DFT results

Compound & Symmetry & Functional & Result \\
\hline
monoclinic NaO$_{12}$P$_4$Tb & P2$_1$/c, monoclinic & r2SCAN meta-GGA & V$_{zz}$ at the Na nucleus 0.74 ×10²¹ V/m²; asymmetry parameter η of the Na EFG tensor 0.78; Na quadrupolar coupling magnitude 1.85 MHz; max. NQR freq. (Na) 1.02 MHz \\
Mo3PtN & Pm-3m & r2SCAN meta-GGA & DOS at E$_F$ with SOC 0.74 per eV per atom \\
MnScInS$_4$ & Imma & r2SCAN meta-GGA & fractional change in magnetic moment per fractional change in volume 0.16; K 76.5 GPa \\
monoclinic C$_{15}$H$_{11}$BrF$_3$NO$_2$S & P2$_1$, monoclinic & r²SCAN+rVV10 & nearest-neighbour C–Br distance 1.87 Å \\
orthorhombic B$_6$CoMg$_2$ & Pbam, orthorhombic & r2SCAN meta-GGA & V$_{zz}$ at the Co nucleus 7.77 ×10²¹ V/m²; asymmetry parameter η of the Co EFG tensor 0.27; Co quadrupolar coupling magnitude 78.9 MHz; max. NQR freq. (Co) 16.8 MHz \\
hexagonal AsCl$_4$GaHg$_3$S & P6$_3$mc, hexagonal & r²SCAN+rVV10 & As quadrupolar coupling magnitude 24.6 MHz; max. NQR freq. (As) 12.3 MHz; V$_{zz}$ at the S nucleus -4.24 ×10²¹ V/m²; asymmetry parameter η of the S EFG tensor 0.00; S quadrupolar coupling magnitude 7.11 MHz; max. NQR freq. (S) 3.55 MHz \\
MnNi6In & P4/mmm & r2SCAN meta-GGA & interband contribution to ε$_2$ at 0.5 eV 40; interband contribution to ε$_2$ at 0.75 eV 43; interband contribution to ε$_2$ at 1 eV 34; interband contribution to ε$_2$ at 1.25 eV 31; interband contribution to ε$_2$ at 1.5 eV 26; interband contribution to ε$_2$ at 2 eV 26 \\
Rb2AgAcBr6 & P21/c & r²SCAN+rVV10 & V$_{zz}$ at the Ac nucleus 3.42 ×10²¹ V/m²; asymmetry parameter η of the Ac EFG tensor 0.14 \\
Zn2Sn2AsP3 & C2 & r2SCAN meta-GGA & B/G 1.70; longitudinal speed of sound 5.13 km s⁻¹; transverse wave speed c$_T$ 2.94 km s⁻¹; average speed of sound 3.27 km s⁻¹; θ$_D$ 341 K; κ$_{min}$ 0.75 W/m-K \\
tetragonal Au$_3$BiCa$_2$Ga$_4$ & P$\bar{4}$m2, tetragonal & r2SCAN meta-GGA & interband contribution to ε$_2$ at 0.5 eV 75; interband contribution to ε$_2$ at 0.75 eV 68; interband contribution to ε$_2$ at 1 eV 41; interband contribution to ε$_2$ at 1.25 eV 30; interband contribution to ε$_2$ at 1.5 eV 23; interband contribution to ε$_2$ at 2 eV 17 \\
rhombohedral BaIrSb$_2$ & R$\bar{3}$m, rhombohedral & r²SCAN+rVV10 & worst-axis resistivity scaling figure of merit ρ$_0$ × λ 37.1 ×10⁻¹⁶ Ω m² \\
rhombohedral GaSeSn & R$\bar{3}$m, rhombohedral & HSE06 hybrid DFT & theoretical E$_{gap}$ 0.0 eV \\